Calculated properties

According to DFT-r2SCAN, a neutral vacancy on the oxygen sublattice (VO) (site 2 of 2) in rhombohedral SnHfCd2O6 (R3, no. 146) (30-atom supercell, elemental reference states) (remark: doubtful: a label or description may not fit the structure that was computed) has a formation energy E_f of 4.3 eV.

According to DFT-HSE06, the (110) surface of Pd3NiCu2 (P4/mmm) (8.3 Å film) has a theoretical E_gap of 0.0 eV.

At the r2SCAN+D4 level, a neutral vacancy on the zinc sublattice (VZn) (next to 1 As and 3 Br) in monoclinic Zn3AsBr2I (Pm, no. 6) (28-atom supercell, elemental reference states) shows a formation energy E_f of 2.5 eV.

According to DFT-HSE06, a neutral yttrium antisite on the gallium site (YGa) in tetragonal Ga2Y4O (I4/mmm, no. 139) (35-atom supercell, elemental reference states) (remark: doubtful: it includes the strain energy of another functional's geometry) has a formation energy E_f of 4.0 eV.

At the r2SCAN+rVV10 level, the (010) surface of lithium azide (LiN3) (C2/m) (8.2 Å film) shows an electron affinity (EA) of 1.7 eV.

At the rVV10 level, monoclinic VCl3 (C2/m, no. 12) shows a unit-cell parameter a of 6.046 Å, a b-axis lattice constant of 10.30 Å, a lattice parameter c of 6.120 Å, a density of 2.909 g cm⁻³, an average nearest-neighbor distance ⟨d_NN⟩ of 2.388 Å and a conventional unit cell angle β of 109.5 °. Experiment gives VCl3 (R-3) a density of 2.82 g/cm³ (293 K, pyknometry).

According to DFT-r2SCAN, the (110) facet of B2 GaRh (Pm-3m, no. 221) (t_film = 6.4 Å) has an average nearest-neighbor distance ⟨d_NN⟩ of 2.559 Å, a slab thickness d between the centres of the outermost atoms of 4.431 Å and a smallest interatomic separation of 2.511 Å.

According to r2SCAN+SOC, the (001) facet of monoclinic Sn4Pt3 (C2/m, no. 12) (t_film = 5.4 Å) has a theoretical E_gap of 0.0 eV.

According to rVV10, a bismuth-for-selenium substitution (BiSe) (site 4 of 6) in monoclinic Sn2Ge2Se3Te (Pm, no. 6) (1-in-12 replacement) has a substitution energy E_sub of 1.8 eV.

At the DFT-PBEsol level, the (110) facet of tetragonal Al5FeRu4 (P4/mmm, no. 123) (t_film = 6.3 Å) shows an average nearest-neighbor distance ⟨d_NN⟩ of 2.512 Å, a slab thickness d between the centres of the outermost atoms of 4.236 Å and a smallest interatomic separation of 2.409 Å.

At the HSE06+D3 level, a two-dimensional (2D) nanosheet of orthorhombic TiS3 (Cmcm, no. 63) (2L) shows an electron affinity (EA) of 4.7 eV.

At the DFT-PBEsol level, the (10-10) facet of trigonal CeLi3Sb2 (P-3m1, no. 164) (t_film = 7.9 Å) shows a net magnetic moment μ of 0.2 μB/atom.

At the PBEsol+D3(BJ) level, a thin film exposing the (001) face of AgRbS3 (ca. 10 Å thick, in the ordered crystal's own setting, outermost S sites occupied by Te) shows an electron affinity (EA) of 3.5 eV.

According to DFT-r2SCAN, a neutral In vacancy (site 1 of 4) in In6N5As (Cm) (36-atom cell) has a theoretical E_gap (HOMO-LUMO) of 0.000 eV.

According to r2SCAN+rVV10, a zinc-for-magnesium substitution (ZnMg) (site 5 of 5) in hexagonal CoMg15 (P-6m2, no. 187) (1-in-45 replacement) has a spin polarization near the Fermi level of -9.22 % and a largest single-site spin moment (m_max) of 1.956 μB.

According to DFT-HSE06, the (11-20) facet of rhombohedral Zn2Cd3Se2Te3 (R3m, no. 160) (t_film = 6.5 Å) has a theoretical lowest direct band-gap energy E_dir of 2.319 eV.